Calculated properties

Calculations on substitutional iron (Fe_Ga) near the interface in an amorphous Al2O3-on-InGa3Zn2O8 stack, both layers amorphous (within a-InGa3Zn2O8, 0.4 Å beyond interface 1, first shell of 4 O) with DFT-HSE06 (remark: one site in one model; this method missed its lab check) yield a Fermi-contact term A_iso for Fe-57, atom of highest spin density, q = -1 of -27.6 MHz.